{"formula": "rutile TiO2", "sg": "P42/mnm", "case": "Mn on Ti's site, charge +1, spin 2, about C1 symmetry, nucleus: O with 1 Mn at 1.96 Å and 2 Ti at 2.19 Å, 1.96 Å from the atom with the most spin", "xc": "r²SCAN on HSE06 geometries", "remark": "a lower, rearranged state exists", "nuclear quadrupole coupling constant of ¹⁷O [MHz]": -9.49, "integrated spin magnetization in the atom's Voronoi volume [electrons]": 0.709}
{"formula": "rutile GeO₂", "sg": "P4₂/mnm, No. 136", "case": "complex of an aluminum atom occupying a germanium lattice site and an aluminum atom occupying a germanium lattice site (AlGe–AlGe), charge -1, spin 1/2, about Cs symmetry, nucleus: O with 2 Ge at 1.85 to 1.87 Å and 1 Al at 1.91 Å, 2.67 Å from the atom with the most spin, mean of 2 alike", "xc": "r²SCAN on HSE06 geometries", "nuclear quadrupole coupling constant of ¹⁷O [MHz]": 6.40, "integrated spin magnetization in the atom's Voronoi volume [electrons]": 0.036}
{"formula": "monoclinic HfO₂", "sg": "P2₁/c, No. 14", "case": "complex of a carbon atom occupying an oxygen lattice site and a titanium atom occupying a hafnium lattice site (CO–TiHf), charge -1, spin 1/2, on the O site with 4 Hf at a mean 2.20 Å, about C1 symmetry, nucleus: O with 3 Hf at 2.09 to 2.22 Å and 1 Ti at 2.36 Å, 2.64 Å from the atom with the most spin", "xc": "r²SCAN on HSE06 geometries", "remark": "this charge is never the stable one", "nuclear quadrupole coupling constant of ¹⁷O [MHz]": -1.14, "integrated spin magnetization in the atom's Voronoi volume [electrons]": 0.027}
{"formula": "tetragonal SrTiO3", "sg": "I4/mcm", "case": "Rh on Ti's site, charge 0, spin 1/2, about C1 symmetry, nucleus: O with 2 Ti at 1.93 to 1.98 Å and 2 Sr at 2.64 to 2.68 Å, 4.26 Å from the atom with the most spin", "xc": "r²SCAN on HSE06 geometries", "remark": "some of the distortion may be the host's own", "nuclear quadrupole coupling constant of ¹⁷O [MHz]": -1.06, "integrated spin magnetization in the atom's Voronoi volume [electrons]": 0.009}
{"formula": "B4 ZnO", "case": "chromium atom occupying a zinc lattice site (CrZn), charge +1, spin 3/2, about Cs symmetry, nucleus: O with 1 Cr at 1.89 Å and 3 Zn at 2.04 Å, 1.89 Å from the atom with the most spin", "xc": "r²SCAN on HSE06 geometries", "nuclear quadrupole coupling constant of ¹⁷O [MHz]": -1.51, "integrated spin magnetization in the atom's Voronoi volume [electrons]": 0.037}
{"formula": "hafnon (HfSiO₄)", "case": "complex of a titanium atom occupying a hafnium lattice site and an oxygen vacancy (TiHf–VO), charge +1, spin 1/2, about Cs symmetry, nucleus: O with 1 Si at 1.62 Å, 1 Ti at 2.02 Å and 1 Hf at 2.20 Å, 2.02 Å from the atom with the most spin", "xc": "HSE06 hybrid DFT", "remark": "the sign means little, as η is near 1", "nuclear quadrupole coupling constant of ¹⁷O [MHz]": -2.66, "EFG asymmetry (Vxx − Vyy)/Vzz": 0.95}
{"formula": "bixbyite Y₂O₃", "case": "complex of a calcium atom occupying an yttrium lattice site and a nitrogen atom occupying an oxygen lattice site (CaY–NO), charge -1, spin 1/2, on the Y site with 6 O at a mean 2.28 Å, about C1 symmetry, nucleus: O with 4 Y at 2.26 to 2.31 Å, 3.0 Å from the atom with the most spin", "xc": "PBEsol on HSE06 geometries", "remark": "the sign means little, as η is near 1", "nuclear quadrupole coupling constant of ¹⁷O [MHz]": 0.70}
{"formula": "rutile SnO₂", "sg": "P4₂/mnm, No. 136", "case": "chromium atom occupying a tin lattice site (CrSn), charge +2, spin 1, about C2v symmetry, nucleus: O with 1 Cr at 1.67 Å and 2 Sn at 2.24 Å, 1.67 Å from the atom with the most spin", "xc": "r²SCAN on HSE06 geometries", "nuclear quadrupole coupling constant of ¹⁷O [MHz]": -2.21, "integrated spin magnetization in the atom's Voronoi volume [electrons]": -0.080}
{"formula": "alpha-Al2O3", "sg": "R-3c", "case": "Mg on Al's site next to Mg on Al's site, charge 0, spin 1, about Ci symmetry, nucleus: O with 3 Al at 1.82 to 1.94 Å and 1 Mg at 1.94 Å, 2.86 Å from the atom with the most spin, mean of 2 alike", "xc": "r²SCAN on HSE06 geometries", "nuclear quadrupole coupling constant of ¹⁷O [MHz]": 2.51, "integrated spin magnetization in the atom's Voronoi volume [electrons]": 0.039}
{"formula": "beta-Ga2O3", "sg": "C2/m", "case": "Ca on Ga's site next to interstitial Ga, charge +1, spin 1/2, on the Ga site with 6 O at a mean 2.00 Å, about C1 symmetry, nucleus: O with 4 Ga at 1.89 to 2.11 Å, 1.89 Å from the atom with the most spin", "xc": "r²SCAN on HSE06 geometries", "remark": "this charge is never the stable one", "nuclear quadrupole coupling constant of ¹⁷O [MHz]": 1.82, "integrated spin magnetization in the atom's Voronoi volume [electrons]": 0.064}
{"formula": "monoclinic ZrO₂", "case": "complex of a germanium atom occupying a zirconium lattice site and an oxygen vacancy (GeZr–VO), charge +1, spin 1/2, on the O site with 3 Zr at a mean 2.09 Å, about C1 symmetry, nucleus: O with 1 Ge at 1.96 Å and 2 Zr at 2.09 to 2.11 Å, 1.96 Å from the atom with the most spin", "xc": "r²SCAN on HSE06 geometries", "remark": "this charge is never the stable one", "nuclear quadrupole coupling constant of ¹⁷O [MHz]": -2.82, "integrated spin magnetization in the atom's Voronoi volume [electrons]": 0.114}
{"formula": "B1 MgO", "case": "complex of a fluorine atom occupying an oxygen lattice site and a titanium atom occupying a magnesium lattice site (FO–TiMg), charge 0, spin 3/2, about Cs symmetry, nucleus: O with 6 Mg at 2.09 to 2.11 Å, 3.58 Å from the atom with the most spin", "xc": "r²SCAN on HSE06 geometries", "nuclear quadrupole coupling constant of ¹⁷O [MHz]": 0.29, "integrated spin magnetization in the atom's Voronoi volume [electrons]": 0.033}
{"formula": "ordered Hf₀.₅Zr₀.₅O₂", "sg": "Pc, No. 7", "case": "cobalt atom occupying a hafnium lattice site (CoHf), polar orthorhombic phase, Hf and Zr in alternate (001) planes, charge +1, spin 1, about C1 symmetry, nucleus: O with 1 Co at 1.94 Å, 1 Hf at 2.07 Å and 1 Zr at 2.20 Å, 1.94 Å from the atom with the most spin", "xc": "r²SCAN on HSE06 geometries", "remark": "a lower, rearranged state exists; the ground state is unsure", "nuclear quadrupole coupling constant of ¹⁷O [MHz]": -6.20, "integrated spin magnetization in the atom's Voronoi volume [electrons]": 0.054}
{"formula": "ZrSiO₄", "sg": "I4₁/amd, No. 141", "case": "complex of a nitrogen atom occupying an oxygen lattice site and an yttrium atom occupying a zirconium lattice site (NO–YZr), charge 0, spin 1, about Cs symmetry, nucleus: O with 1 Si at 1.62 Å, 1 Zr at 2.20 Å and 1 Y at 2.27 Å, 2.7 Å from the atom with the most spin", "xc": "r²SCAN on HSE06 geometries", "nuclear quadrupole coupling constant of ¹⁷O [MHz]": -2.82, "integrated spin magnetization in the atom's Voronoi volume [electrons]": 0.021}
{"formula": "ZnGaInO₄", "sg": "P2/m, No. 10", "case": "complex of a gallium-on-zinc antisite defect and a lithium atom occupying a zinc lattice site (GaZn–LiZn), Ga and Zn ordered in rows, charge +1, spin 1/2, about C1 symmetry, nucleus: O with 2 Ga at 1.85 to 2.12 Å and 2 Zn at 2.05 to 2.06 Å, 2.62 Å from the atom with the most spin", "xc": "r²SCAN on HSE06 geometries", "nuclear quadrupole coupling constant of ¹⁷O [MHz]": -2.96, "integrated spin magnetization in the atom's Voronoi volume [electrons]": 0.080}
{"formula": "low quartz (SiO₂)", "case": "complex of an aluminum atom occupying a silicon lattice site and an interstitial sodium atom (Al_Si–Naᵢ), charge +1, spin 1/2, about C1 symmetry, nucleus: O with 1 Si at 1.61 Å and 1 Al at 1.72 Å, 2.52 Å from the atom with the most spin", "xc": "r²SCAN on HSE06 geometries", "remark": "HSE06, which gave the structure, may spread the hole too far", "nuclear quadrupole coupling constant of ¹⁷O [MHz]": 4.65, "integrated spin magnetization in the atom's Voronoi volume [electrons]": 0.265}